r²SCAN run on Sc4CoNi2Cu (space group R-3m) finished: volume = 15.9 Å³/atom
HSE run on Na2USnS4 (space group P2/m, No. 10) finished: calculated least direct gap = 1.89 eV
r²SCAN run on SrAg2ZrF8 (space group Pmmm) finished: energy above hull = 70 meV/atom, cohesive energy = 4.78 eV/atom, density = 5.18 g/cm³
r²SCAN run on Gd2HfN3 (space group P-3m1, No. 164) finished: resistivity times mean free path along worst axis = 30.6 ×10⁻¹⁶ Ω m²
r²SCAN run on Tc5Si3 (space group I4/mcm, No. 140) finished: nearest neighbours (Si–Si) = 2.41 Å, nearest neighbours (Tc–Tc) = 2.41 Å, nearest neighbours (Tc–Si) = 2.44 Å
HSE run on CsNiH3 (space group P63/mmc, No. 194) finished: calculated least direct gap = 3.02 eV
r²SCAN run on Mg2Ti4CN (space group P-3m1) finished: states at the Fermi level = 0.59 per eV per atom
r²SCAN+rVV10 run on KLuMgTe3 (space group Cmcm, No. 63) finished: mean Bader basin volume (K) = 22.9 Å³, mean Bader basin volume (Lu) = 16.1 Å³, mean Bader basin volume (Mg) = 6.8 Å³, mean Bader basin volume (Te) = 50.7 Å³